Computed values

RPBE ΔSCF on r2SCAN+rVV10 geometries run on bare NiAl(110), surface Al atom (bonded to 6 Ni and 2 Al, and to N of the adsorbate; 0.2 Å above the adsorbate-free surface's top heavy atom) beside intact adsorbed N2H4, coverage 1.08 per nm² (remark: its lab check passed, but had no case like this; its calibration, in a metal, may not carry over) finished: Al 2p3/2 binding energy (referenced to the Fermi level, calibrated to one measured line) = 72.72 eV
RPBE//rev-vdW-DF2 run on the reaction WO* → W* + O* on W(110) (remark: this method puts whole depositions too far uphill) finished: ΔEr (each adsorbed species calculated separately) = -0.43 eV
PBEsol ΔSCF on r2SCAN+rVV10 geometries run on (0001) face of beta-Si3N4 bearing 6.0 NH2 and 6.0 NH species per square nanometre, B atom (bonded to 3 H, and to N of the surface) of intact adsorbed BH3, surface concentration Γ = 0.67 nm⁻² (remark: not checked against measurements) finished: boron 1s core-electron binding energy shift (ΔCEBE) from B bonded to 3 H in gaseous BH3 = -5.99 eV
optB88-vdW//r2SCAN+rVV10 run on clean (110) facet of Mo, reaction pyridine → C5H4N* + H* (by C-H scission), 1.12 nm² periodic slab model (remark: not checked against measurements) finished: ΔE_rxn (separated reactants → adsorbed products) = -2.74 eV
r2SCAN+rVV10 run on Zr_W point defect in suspended monolayer 2H-WSe2 (remark: such values missed their lab check) finished: double acceptor level (−1/−2) above Ev = 1.42 eV, double acceptor level (−1/−2) below Ec = 0.28 eV, (-1/-2) charge transition level relative to the vacuum level = -3.92 eV
r²SCAN run on europium-doped tetragonal Hf0.5Zr0.5O2 (space group P42/nmc) with Eu on 18.8% of its cation sites and compensating vacancies on 4.69% of its O sites, fully relaxed, single Hf13Zr13Eu6O61 SQS (remark: not checked against measurements; the tetragonal cell is distorted, and is tetragonal only on average; nearer to cubic than to tetragonal) finished: smallest of the three pseudocubic lattice parameters = 5.161 Å, intermediate pseudo-cubic cell parameter = 5.172 Å, longest edge of the pseudocubic cell = 5.172 Å
CCSD(T)//PBE0-D3(BJ) run on the gas-phase reaction AlMe2(OH) → AlMe(OH) + Me (remark: not checked against measurements) finished: enthalpy of bond dissociation at 298 K = 343.5 kJ/mol
r²SCAN run on Σ31 (51-60)[0001] symmetric tilt grain boundary in hcp Ru (remark: not checked against measurements; a lower structure may exist) finished: work of separation into two free surfaces = 4.77 J m-2